Computed values

Ba₃ScO (space group Pm3̄m) by MACE-MPA-0 (machine-learned potential) -> speed of sound (longitudinal, polycrystalline) 3.030 km s⁻¹, transverse wave speed c_T in a polycrystalline solid 1.714 km s⁻¹, Debye characteristic temperature from elastic data 172.9 K
Co₄AgCu (space group Amm2) by r2SCAN -> speed of sound (longitudinal, polycrystalline) 5.042 km s⁻¹, transverse wave speed c_T in a polycrystalline solid 2.452 km s⁻¹, Debye characteristic temperature from elastic data 357.3 K
ScSeO (space group P1̄) by PBEsol (remark: doubtful) -> speed of sound (longitudinal, polycrystalline) 4.208 km s⁻¹
LiTmNiSn (space group F-43m) by PET-OMat-S (machine-learned potential) -> speed of sound (longitudinal, polycrystalline) 4.367 km s⁻¹, transverse wave speed c_T in a polycrystalline solid 2.616 km s⁻¹, Debye characteristic temperature from elastic data 334.7 K
Mg₂Cu (space group Fm3̄m), at the lattice parameters of Mg₂Ni by CHGNet 0.3.0 (machine-learned potential) -> speed of sound (longitudinal, polycrystalline) 4.857 km s⁻¹, transverse wave speed c_T in a polycrystalline solid 1.979 km s⁻¹, Debye characteristic temperature from elastic data 249.1 K
Mo2Ru7Co3 (space group Pm) by PBEsol -> speed of sound (longitudinal, polycrystalline) 6.838 km s⁻¹, transverse wave speed c_T in a polycrystalline solid 3.850 km s⁻¹, Debye characteristic temperature from elastic data 544.4 K
Al₅Ga₃Sb₄As₄ (space group Cm) by r2SCAN -> speed of sound (longitudinal, polycrystalline) 4.851 km s⁻¹, transverse wave speed c_T in a polycrystalline solid 2.802 km s⁻¹, Debye characteristic temperature from elastic data 310.4 K
InAl3P2Sb2 (space group Cmm2) by r2SCAN -> speed of sound (longitudinal, polycrystalline) 5.335 km s⁻¹, transverse wave speed c_T in a polycrystalline solid 3.008 km s⁻¹, Debye characteristic temperature from elastic data 336.7 K